Simulation summary

- zircon (ZrSiO₄), vacancy-vacancy pair (V_O–V_Si): PBE0 (remark: the host may rearrange around v_O–v_Si(+1); v_O–v_Si can rearrange into a lower defect; the host may rearrange around v_Si(-1); v_Si can rearrange into a lower defect) E_bind (positive = bound) for V_O[2+] + V_Si[-] -> (V_O-V_Si)[+] 4.15 eV